According to PBEsol on r2SCAN+rVV10 geometries, a free-standing (110) film of 16 cation layers cut from monoclinic (P21/c) Hf0.5Zr0.5O2 (Hf and Zr in alternate planes, bare) (remark: not checked against measurements) has a specific surface energy (mean of both faces) of 1.45 J/m2, an E_rel (reference: bulk monoclinic P21/c) of 216.6 meV per cation, a relative energy of the parent bulk polymorph, referenced to bulk monoclinic P21/c of 0.1 meV per cation and a vacuum-level difference ΔE_vac between the two sides (absolute value) of 0.15 eV. According to HSE06 at r2SCAN's lattice, P on Si's site next to interstitial C in 4H-SiC (space group P63mc) (4H polytype, charge -1, C1 but nearly Cs symmetry) has a carbon–carbon bond distance in the defect centre of 1.449 Å and a defect bond length d_P-C (shortest) of 1.625 Å. At the transition-state theory on HSE06-D3(BJ)//r2SCAN+rVV10 level, benzenethiol adsorbed on methylated a-SiO2 (SiOCH model) with 2.8 Si-CH3 and 1.4 OH per nm² (1.45 nm² supercell, gas pressure 10 Pa) (remark: not checked against measurements; one patch of a glass that a learned potential made; the slab may have a lower form) shows a log10 of the equilibrium fractional coverage by the intact molecule at 250 °C, ignoring reactions of -4.4. At the DFT-HSE06 level, a substitutional zinc impurity at the aluminum site (Zn_Al) in alpha-alumina (charge 0, spin 1/2, about C1 symmetry, nucleus: Zn with 6 O at 1.92 to 2.12 Å, part of the defect, 2.08 Å from the atom with the most spin) (remark: the isotropic part lacks core polarization) shows a ⁶⁷Zn isotropic hyperfine interaction A_iso of -63.3 MHz and an axial component (A∥ − A_iso)/2 of the ⁶⁷Zn hyperfine tensor of 17.5 MHz. At the HSE06 on r2SCAN+rVV10 geometries level, Pca2₁ HfO2 with Ce on 6.25% of cation sites, the dopants filling neighbouring cation planes one after another along b (uniform P → −P switching, O through the cation planes via Pbcm, unstressed Hf30Ce2O64 cell) (remark: not checked against measurements) shows a ΔEsw (switching barrier) of 199.2 meV per formula unit. At the PBE0-D3(BJ)//ωB97X-D3(BJ) level, gaseous ZrH2F2 (name: difluorodihydridozirconium) (remark: not checked against measurements) shows a vertical ionization potential of 11.13 eV, an adiabatic ionisation energy to the rearranged cation of 8.56 eV, a vertical electron affinity (VEA) of 0.51 eV, an EA (adiabatic) of 0.80 eV and a vertical detachment energy of the anion of 1.17 eV. According to HSE06//r2SCAN+rVV10, the reaction O(surface) + 2 HF(g) → 2 F(surface) + H2O(g) on fluorine-modified In2O3(111) (bixbyite, bare starting surface, 0.6 substitutions/nm², each replacing one O with 2 F) (periodic surface cell, 1.78 nm² in area) (remark: not checked against measurements) has an avg. reaction energy, zero to current coverage of -2.05 eV. At the optB88-vdW//rev-vdW-DF2 level, SiH2CH3(ads) → SiHCH3(ads) + H(ads) on hexagonal MoSi2(10-11) (Si termination) (remark: the same calculation in rev-vdW-DF2 missed its lab check) shows an intrinsic activation energy of the surface step, from the adsorbed reactant of 0.28 eV. At the ωB97M-V/SMD//B3LYP-D4 with no outer waters level, [TeOF(OH)4]⁻ in aqueous solution (S = 0 state in an octahedral environment) shows a net atomic charge of tellurium from intrinsic atomic orbitals of 2.82 e, an IAO atomic charge of the fluorine ligand of -0.66 e, an average net charge per OH⁻ ligand from IAO population analysis of -0.50 e, an IAO charge on the oxo ligand of -1.14 e and a charge of the most positive hydrogen atom in the intrinsic atomic orbital basis of 0.411 e. At the rev-vdW-DF2 level, SiCl2CH2CHCH2* → CH2CHCH2* + SiCl2* on Si-terminated NiSi2(111) (remark: this method missed its lab check) shows an intrinsic activation energy of the surface step, from the adsorbed reactant of 1.18 eV. At the r2SCAN+rVV10 level, the band of the Hf-Cl stretch of Cl bonded to Hf (one mode per cell) at the reacting site after the step HfCl4 → HfCl3* + Cl* on bare (110)-oriented Mo (computational cell 1.1 nm² in area) (remark: the product may have lower forms) shows a mean bond length ⟨r⟩ of the stretching bonds of 2.334 Å and a bond-projected interatomic force constant in Cartesian coordinates of 13.3 eV/Å². According to DFT-HSE06, potassium in an interstitial position (K_i) in hexagonal gallium nitride has a nearest-neighbor K-N distance (charge state +1) of 2.23 Å. At the ωB97M-V/SMD//B3LYP-D4 level, the intermediate in the aqueous cleavage of the Si-N bond of Si(OH)3-NH2 (a cluster model of silicon nitride) by acid hydrolysis with H3O⁺ (2 further explicit waters, etchant at 1 mol/L, associative path; at this point: adduct) shows a Wiberg bond order between the central Si and the leaving N of 0.45, an intrinsic atomic orbital partial charge on the central silicon atom of 1.88 e and an IAO charge on the leaving N of -0.77 e. At the DFT-r2SCAN level, an O atom (bonded to 1 In and 2 Ga; 3.31 Å from the defect) at an O vacancy holding one H (charge +1; as H on metal; the missing O was bonded to 3 In; nearest metals In at 2.0 Å, In at 2.2 Å, In at 2.5 Å, Ga at 3.4 Å and In at 3.4 Å) in a-In-Ga-O (cation ratio In:Ga = 1:1) (remark: not checked against measurements; a learned potential made the glass; without the cell's charged background, about 0.2 eV higher per unit of positive charge; with the core hole its sign may differ) shows a ΔEB(O 1s, initial state) with respect to the pristine-film O average of 0.24 eV and an O 1s binding energy shift without final-state effects, relative to the same atom in the absence of the defect of 0.16 eV. At the r2SCAN+rVV10 + spin-orbit coupling level, Ge-for-Ga substitution in a freestanding monolayer of GaSe (remark: such values missed their lab check) shows a (+/0) charge transition level above the VBM of 1.53 eV, a (+/0) charge transition level below the CBM of 1.04 eV, a charge-state transition energy E(+1/0) on the absolute vacuum scale of -4.53 eV, a (0/−) charge transition level above the VBM of 1.99 eV, a (0/−) charge transition level below the CBM of 0.58 eV and a charge-state transition energy E(0/-1) on the absolute vacuum scale of -4.06 eV. According to r2SCAN-D4//ωB97X-D3(BJ), the gas-phase dissociative electron attachment e⁻ + i-C3F7I → CF3CFI + CF3⁻ (parent molecule: heptafluoro-2-iodopropane) (remark: not checked against measurements) has a thermochemical threshold at 0 K of 1.86 eV. At the r2SCAN+rVV10 level, single Zr atom on freestanding 1H-WS2 monolayer with an S divacancy formed by removing the top and bottom S atoms of one column (saddle-point geometry for through-sheet diffusion) shows an energy required to deform the sheet of 6.42 eV. According to DFT-r2SCAN, a stack of SiO2 on 3C-SiC(001) (IF1) (remark: one small model of the interface; the same calculation in HSE06 missed its lab check) has a valence band offset (VBM of 3C-SiC less that of amorphous SiO2) of 1.73 eV and a conduction band offset (CBM of amorphous SiO2 less that of 3C-SiC) of 2.92 eV. According to scalar-relativistic r2SCAN, the Sr–Au pair (neutral atoms, isolated) (μ < 0 if Au is δ−, lowest-energy electronic solution found) has a net electric dipole at a pair distance of 0.35 Å of -2.32 D, a net electric dipole at a pair distance of 0.4 Å of -4.46 D, a net electric dipole at a pair distance of 0.45 Å of -1.47 D, a net electric dipole at a pair distance of 0.5 Å of -0.41 D, a net electric dipole at a pair distance of 0.6 Å of -3.81 D and a net electric dipole at a pair distance of 0.7 Å of -5.13 D. At the DFT-r2SCAN level, H trapped at a vacancy in ruthenium (space group P63/mmc, hexagonal) (vacancy creation plus H insertion from a H2 gas reservoir, H–Ru coordination number 3) (remark: not checked against measurements) shows a dissolution energy neglecting zero-point vibrations of 2.60 eV and a ZPE-corrected solution energy of 2.64 eV. At the ωB97M(2) with measured sublimation enthalpies level, the reaction Rh(CH2CHCH2)(CO)2(g) + 17/4 O2(g) → Rh(s) + 3 CO2(g) + 2 CO(g) + 5/2 H2O(g) (remark: the same calculation in ωB97M-V missed its lab check) shows a ΔrH(298 K) of -18.18 eV. At the DFT-PBEsol level, cleavage through a sheet of Cu on Fe sites in the (110) plane of iron (space group Im-3m, cubic) (4.55 Cu atoms/nm² (1 per 4 primitive surface cells), charge-neutral supercell, cleaved between atomic layers 1.97 Å apart) (remark: this method missed its lab check) shows a change in relaxed work of separation per Cu atom (bulk-to-surface segregation energy, negative if embrittling) of -0.69 eV and a relative change in relaxed cleavage energy compared with the pristine crystal of -8.6 %. At the r2SCAN+rVV10 level, one Ir atom on a perfect, vacancy-free 1T-PtSe2 ML sheet (freestanding) (remark: this method missed its lab check; may not be converged; a lower state that displaces an atom of the sheet isn't counted) shows an E_bind at the most favourable binding site, free-atom reference, positive when bound of 4.37 eV and an energy relative to bulk Ir at its deepest site of 3.21 eV. At the ωB97M-V/SMD//B3LYP-D4 level, transition state 1 of the SiH3-SnH3 + OH⁻ reaction in water (Si–Sn scission, cluster model of SiGeSn) (3 further explicit waters, etchant at 1 mol/L, associative path; at this point: Si-O forms) shows a Wiberg bond order between the central Si and the leaving Sn of 0.98, an intrinsic atomic orbital partial charge on the central silicon atom of 0.38 e, an IAO charge on the leaving Sn of 0.51 e and a Wiberg bond order of the Si–O bond being formed of 0.15.